{"compound": "Sc₄Ir₃Ga", "space_group": "P4/mmm", "system": "Mössbauer hyperfine parameters of 193Ir", "method": "r2SCAN", "mean isomer shift δ with respect to metallic iridium [mm/s]": 1.31}
{"compound": "Sr₂Pd₆AlSi", "space_group": "C2/m", "method": "r2SCAN", "wavelength of the dip in reflectivity [nm]": 570, "reflectivity at the dip [%]": 49}
{"compound": "Ba₆P₂Br₃Cl", "space_group": "C2/m", "method": "r²SCAN+rVV10", "R(450 nm) [%]": 16, "R(550 nm) [%]": 16, "R(633 nm) [%]": 11, "R(650 nm) [%]": 9}
{"compound": "RbLiFe₂Cl₈", "space_group": "C2/m", "method": "r²SCAN+U+rVV10", "mean combined spin moment of each Fe atom and the polarization it induces [μ_B]": 5}
{"compound": "Ni₂AuIn", "space_group": "I4̄m2", "method": "r2SCAN", "cell volume per atom [Å^3/atom]": 14.5}
{"compound": "Ba₂Mg₁₅Zn₂", "space_group": "R3̄m", "method": "r2SCAN", "bandwidth of hyperbolic dispersion [eV]": 0.00, "⟨ε2^inter⟩ (800–2500 nm)": 54}
{"compound": "Pb₂Cu(AsO₄)₂", "space_group": "C2/m", "method": "r2SCAN", "conduction-band effective mass [m_0]": 5.50}
{"compound": "MnTaV₂O₈", "space_group": "Cmmm", "method": "r²SCAN+U", "hull distance [meV atom⁻¹]": 47, "theoretical density [g/cc]": 6.19, "formation energy E_f calculated with spin–orbit coupling (SOC) [eV per atom]": -2.574}
{"compound": "AgZnIn₃", "space_group": "P2₁/m", "method": "r2SCAN", "ħω_p [eV]": 6.85, "root-mean-square Fermi velocity [×10⁵ m/s]": 11.2, "ρ0λ product [×10⁻¹⁶ Ω m²]": 12.6, "minimum plasma energy ħω_p [eV]": 5.87, "largest principal plasma frequency [eV]": 7.90, "resistivity × MFP along the best axis [×10⁻¹⁶ Ω m²]": 9.97}
{"compound": "Y₂Se₂S", "space_group": "C2/m", "method": "r²SCAN+rVV10", "conduction-band effective mass at 17° from the a axis [m_0]": 0.52, "electron mass parallel to the b-axis [m_0]": 0.57, "electron effective mass at 17° from c* [m_0]": 2.7}
{"compound": "Ag(O₂)F", "space_group": "C222₁", "method": "r2SCAN", "magnetization M [μB/atom]": 0.00}
{"compound": "C₁₃H₁₄Cl₂N₂Zn", "space_group": "P2₁/m", "method": "r²SCAN+rVV10", "modulus of the zinc nuclear quadrupole coupling e²Qq/h [MHz]": 10.5, "highest NQR transition frequency for Zn [MHz]": 3.09}
{"compound": "Y₂GaSnGe", "space_group": "Pmmn", "method": "r2SCAN", "real part of the relative permittivity at 633 nm": -0.29, "imaginary relative permittivity (2nk) at 633 nm": 18}
{"compound": "Zr₃PdPt₂In₃", "space_group": "P6̄2m", "method": "r2SCAN", "imaginary part of the interband dielectric function at 0.5 eV": 10, "imaginary part of the interband dielectric function at 0.75 eV": 23, "imaginary part of the interband dielectric function at 1 eV": 34, "imaginary part of the interband dielectric function at 1.25 eV": 22, "imaginary part of the interband dielectric function at 1.5 eV": 23, "imaginary part of the interband dielectric function at 2 eV": 32}
{"compound": "HfV₂Pd₉", "space_group": "I4/mmm", "method": "r2SCAN", "Hf 5d projected DOS at the Fermi level (states/eV per Hf atom)": 0.35, "V 3d projected DOS at the Fermi level (states/eV per V atom)": 0.75, "Pd 4d projected DOS at the Fermi level (states/eV per Pd atom)": 0.17}
{"compound": "Sc₄Cu₃Ag", "space_group": "P4/mmm", "method": "r2SCAN", "bandwidth of hyperbolic dispersion [eV]": 0.00, "⟨ε2^inter⟩ (800–2500 nm)": 21}